{"formula": "AgNb2", "sg": "Fmmm, #69", "xc": "HSE06", "bulk modulus B [GPa]": 147}
{"formula": "Cl8HfTh", "sg": "I-4m2, #119", "xc": "PBEsol", "bulk modulus B [GPa]": 42}
{"formula": "Mo3NbTi", "sg": "R3m, #160", "xc": "MACE-MPA-0 (machine-learned potential)", "bulk modulus B [GPa]": 234}
{"formula": "Ca2RuZn6", "sg": "P-3m1, #164", "xc": "SevenNet-l3i5 (machine-learned potential)", "bulk modulus B [GPa]": 59}
{"formula": "Ag2LiO6Pd3", "sg": "P2/m, #10", "xc": "SevenNet-0 (machine-learned potential)", "bulk modulus B [GPa]": 103}
{"formula": "Nb2Ni", "sg": "I4/mcm, #140", "xc": "PBEsol", "bulk modulus B [GPa]": 208}
{"formula": "N6Nb2TiZr3", "sg": "P3m1, #156", "xc": "MACE-MPA-0 (machine-learned potential)", "bulk modulus B [GPa]": 281}
{"formula": "Ag2HgS2Se2Sn", "sg": "Fmm2, #42", "xc": "PET-OMAD-S (machine-learned potential)", "bulk modulus B [GPa]": 54}
{"formula": "La2RbSe4Tl", "sg": "P-6m2, #187", "xc": "PBEsol", "bulk modulus B [GPa]": 37}
{"formula": "Cs2Cd2BrCl5", "sg": "Cm", "xc": "PET-MAD-S 1.6 (machine-learned potential)", "bulk modulus B [GPa]": 27}
{"formula": "CaCu2Si2", "sg": "Fmmm, #69", "experimental value": "CaCu2Si2 (I4/mmm): bulk modulus 93 GPa", "xc": "PBEsol", "bulk modulus B [GPa]": 103}
{"formula": "chalcopyrite N2SiZn", "xc": "PET-OMat-S (machine-learned potential)", "bulk modulus B [GPa]": 189}
{"formula": "Pd6HfSn", "sg": "Fm-3m", "xc": "LDA", "bulk modulus B [GPa]": 210}
{"formula": "MgPt3Ti2", "sg": "P4/mmm, #123", "xc": "PBEsol", "bulk modulus B [GPa]": 179}
{"formula": "AuBr2ClNa4", "sg": "P2/m, #10", "xc": "PBEsol", "bulk modulus B [GPa]": 22}
{"formula": "Ag2AuMg3", "sg": "P4/mmm, #123", "xc": "PET-MAD-S 1.6 (machine-learned potential)", "bulk modulus B [GPa]": 71}
{"formula": "Pb6CdTe7", "sg": "I4/mmm", "xc": "PBEsol", "bulk modulus B [GPa]": 45}
{"formula": "GePSrZn2", "sg": "I4mm, #107", "xc": "PBEsol", "bulk modulus B [GPa]": 58}
{"formula": "PbPt5", "sg": "Cmmm, #65", "xc": "PET-OMAD-S (machine-learned potential)", "bulk modulus B [GPa]": 212}
{"formula": "Ti4Pt4PbSi3", "sg": "I-42m", "xc": "PBEsol", "bulk modulus B [GPa]": 167}
{"formula": "NiPd5", "sg": "P4/mmm, #123", "xc": "PBEsol", "bulk modulus B [GPa]": 204}
{"formula": "Ga2O6Sr3", "sg": "I4/mmm, #139", "xc": "SevenNet-0 (machine-learned potential)", "bulk modulus B [GPa]": 113}
{"formula": "BrClFr3H", "sg": "C2/m, #12", "xc": "PET-MAD-S 1.6+D3(BJ) (machine-learned potential)", "bulk modulus B [GPa]": 12}
{"formula": "CaCs2O2", "sg": "P-3m1, #164", "xc": "PET-OMat-S+D3(BJ) (machine-learned potential)", "bulk modulus B [GPa]": 23}